Computed values

With transition-state theory on r²SCAN+rVV10, we obtain for the reaction C4H7O2* + H* → nPrCOOH at a full inhibitor layer of butanoic acid (bound by nPrCOOH + NH2* → C4H7O2* + NH3; 4.3 per nm²) on amorphous Si3N4, surface groups: 4.3 NH2/nm² + 4.3 NH/nm² (1.16 nm² surface unit cell) (remark: this method missed its lab check on layers' densities and losses; a higher saddle may lie on the way; its edge-sharing tetrahedra may be unusually reactive; one patch of a glass that a learned potential made; the loss may only thin the layer; the slab has a lower form; with estimated vibrations) a log10(r_net / s⁻¹) per site at 150 °C, competing reactions neglected of -33.3, a log10(r_net / s⁻¹) per site at 250 °C, competing reactions neglected of -23.5, a log10(r_net / s⁻¹) per site at 350 °C, competing reactions neglected of -16.9 and a log10(r_net / s⁻¹) per site at 450 °C, competing reactions neglected of -12.2.
Calculations on the reaction Zr(NMe2)4 → C8H23N4Zr* + H* (by C-H scission; Zr(NMe2)4 = tetrakis(dimethylamido)zirconium) at a full inhibitor layer of (dimethylamino)trimethylsilane (bound by SiMe3(NMe2) → SiC5H14N* + ½ H2; 2.0 per nm²) on bare (110) face of tungsten (1.48 nm² surface unit cell, gas-phase pressure of 10 Pa) with transition-state theory on rev-vdW-DF2//r²SCAN+rVV10 (remark: not checked against measurements; a product has no bond to the surface, and might desorb; an unconfirmed saddle; assumes that the H is carried off; the inhibitors move aside, over an unknown barrier; with estimated vibrations) yield a log10(r_net / s⁻¹) per site at 150 °C, competing reactions neglected of -10.4, a log10(r_net / s⁻¹) per site at 250 °C, competing reactions neglected of -9.8 and a log10(r_net / s⁻¹) per site at 350 °C, competing reactions neglected of -9.4.
With transition-state theory on optB88-vdW//r²SCAN+rVV10, we obtain for the reaction O-H* + MoO2Cl2 → O-MoO2Cl* + HCl at a full inhibitor layer of acetic acid (bound by AcOH + OH* → C2H3O2* + H2O; 4.1 per nm²), less one molecule per cell, on a-TiO2 with a surface OH coverage of 4.1 per nm² (1.46 nm² surface unit cell, gas-phase pressure of 10 Pa) (remark: not checked against measurements; one patch of a glass that a learned potential made; with estimated vibrations) a log10(r_net / s⁻¹) per site at 250 °C, competing reactions neglected of 2.3, a log10(r_net / s⁻¹) per site at 400 °C, competing reactions neglected of 1.6 and a log10(r_net / s⁻¹) per site at 550 °C, competing reactions neglected of 1.2.
With transition-state theory on HSE06-D3(BJ)//r²SCAN+rVV10, we obtain for the reaction O-H* + Ru(chd)(CO)3 → O-Ru(CO)3(chd·H)* (Ru(chd)(CO)3 = tricarbonyl(1,3-cyclohexadiene)ruthenium) at a full inhibitor layer of trimethoxy(propyl)silane (bound by Si(nPr)(OMe)3 + H* → SiC5H13O2* + CH4O; 2.8 per nm²), less one molecule per cell, on a-SiO2 with a surface OH coverage of 4.1 per nm² (1.45 nm² surface unit cell, gas-phase pressure of 10 Pa) (remark: not checked against measurements; one patch of a glass that a learned potential made; the product can fall back, so it assumes a further step that takes 1 s; the slab has a lower form; with estimated vibrations) a log10(r_net / s⁻¹) per site at 150 °C, competing reactions neglected of -26.7, a log10(r_net / s⁻¹) per site at 250 °C, competing reactions neglected of -24.5 and a log10(r_net / s⁻¹) per site at 350 °C, competing reactions neglected of -23.1.
Calculations on the reaction Hf(NMe2)4 → Hf(NMe2)3* + NMe2* (Hf(NMe2)4 = tetrakis(dimethylamido)hafnium) at a full inhibitor layer of methanesulfonic acid (bound by MeSO3H → CH3SO3* + ½ H2; 5.7 per nm²), less one molecule per cell, on bare (0001) face of ruthenium (1.57 nm² surface unit cell, gas-phase pressure of 10 Pa) with transition-state theory on optB88-vdW//r²SCAN+rVV10 (remark: not checked against measurements; from a constrained structure, not a true saddle; the final products' energy is unknown; with estimated vibrations) yield a log10(r_net / s⁻¹) per site at 150 °C, competing reactions neglected of -43.5, a log10(r_net / s⁻¹) per site at 250 °C, competing reactions neglected of -36.1 and a log10(r_net / s⁻¹) per site at 350 °C, competing reactions neglected of -31.4.
With transition-state theory on r²SCAN+rVV10, we obtain for the reaction O-[C4H12NSi]* + Hf(MeCp)2Me(OMe) → O-Hf(MeCp)2(OMe)* + [C4H12NSi]Me (Hf(MeCp)2Me(OMe) = methoxo(methyl)bis(methylcyclopentadienyl)hafnium) at a full inhibitor layer of bis(dimethylamino)dimethylsilane (bound by SiMe2(NMe2)2 + H* → SiC4H12N* + C2H7N; 1.7 per nm²) on a-HfO2 with a surface OH coverage of 6.7 per nm² (1.19 nm² surface unit cell, gas-phase pressure of 10 Pa) (remark: not checked against measurements; from a constrained structure, not a true saddle; one patch of a glass that a learned potential made; other bonds change too; the final products' energy is unknown; with estimated vibrations) a log10(r_net / s⁻¹) per site at 150 °C, competing reactions neglected of -43.2, a log10(r_net / s⁻¹) per site at 250 °C, competing reactions neglected of -35.8 and a log10(r_net / s⁻¹) per site at 350 °C, competing reactions neglected of -30.7.
With transition-state theory on rev-vdW-DF2//r²SCAN+rVV10, we obtain for the reaction [C2H4O]H* + MoO2Cl2 → [C2H4O]MoO2Cl* + HCl at a full inhibitor layer of ethanol (bound by EtOH → C2H5O* + ½ H2; 4.2 per nm²) on bare (111) face of platinum (1.67 nm² surface unit cell, gas-phase pressure of 10 Pa) (remark: not checked against measurements; an unconfirmed saddle; the reference layer relaxed to a lower form; the separated products may be too high; with estimated vibrations) a log10(r_net / s⁻¹) per site at 250 °C, competing reactions neglected of -1.1, a log10(r_net / s⁻¹) per site at 400 °C, competing reactions neglected of -0.9 and a log10(r_net / s⁻¹) per site at 550 °C, competing reactions neglected of -0.6.
With transition-state theory on optB88-vdW//r²SCAN+rVV10, we obtain for the reaction [C2H3O2]* + Mo(MeCp)(CO)2(NO) → [C2H3O2]Mo(MeCp)(CO)(NO)* + CO (Mo(MeCp)(CO)2(NO) = dicarbonyl(methylcyclopentadienyl)(nitrosyl)molybdenum) at a full inhibitor layer of acetic acid (bound by AcOH + OH* → C2H3O2* + H2O; 5.4 per nm²), less one molecule per cell, on a-Al2O3 with a surface OH coverage of 7.2 per nm² (1.11 nm² surface unit cell, gas-phase pressure of 10 Pa) (remark: not checked against measurements; an unconfirmed saddle; one patch of a glass that a learned potential made; the reference layer relaxed to a lower form; the slab has a lower form; with estimated vibrations) a log10(r_net / s⁻¹) per site at 150 °C, competing reactions neglected of -10.6, a log10(r_net / s⁻¹) per site at 250 °C, competing reactions neglected of -8.8 and a log10(r_net / s⁻¹) per site at 350 °C, competing reactions neglected of -7.5.
With transition-state theory on optB88-vdW//r²SCAN+rVV10, we obtain for the reaction Mo(NMe2)4 → Mo(NMe2)3* + NMe2* (Mo(NMe2)4 = tetrakis(dimethylamido)molybdenum) at a full inhibitor layer of (dimethylamino)trimethylsilane (bound by SiMe3(NMe2) → SiC5H14N* + ½ H2; 2.0 per nm²) on bare (110) face of molybdenum (1.54 nm² surface unit cell, gas-phase pressure of 10 Pa) (remark: not checked against measurements; a structure isn't fully relaxed; from a constrained structure, not a true saddle; the final products' energy is unknown; the inhibitors move aside, over an unknown barrier; the top may be a constrained point on the way into the layer; with estimated vibrations) a log10(r_net / s⁻¹) per site at 150 °C, competing reactions neglected of -39.1, a log10(r_net / s⁻¹) per site at 250 °C, competing reactions neglected of -32.6 and a log10(r_net / s⁻¹) per site at 350 °C, competing reactions neglected of -28.1.
With transition-state theory on rev-vdW-DF2//r²SCAN+rVV10, we obtain for the reaction [C2H3O2]* + Hf(NO3)4 → NO3* + [C2H3O2]Hf(NO3)3* at a full inhibitor layer of acetic acid (bound by AcOH → C2H3O2* + ½ H2; 6.7 per nm²), less one molecule per cell, on bare (111) face of copper (1.48 nm² surface unit cell, gas-phase pressure of 10 Pa) (remark: not checked against measurements; from a constrained structure, not a true saddle; the product can fall back, so it assumes a further step that takes 1 s; the top may be a constrained point on the way into the layer; with estimated vibrations) a log10(r_net / s⁻¹) per site at 150 °C, competing reactions neglected of -2.0, a log10(r_net / s⁻¹) per site at 250 °C, competing reactions neglected of -4.3 and a log10(r_net / s⁻¹) per site at 350 °C, competing reactions neglected of -5.9.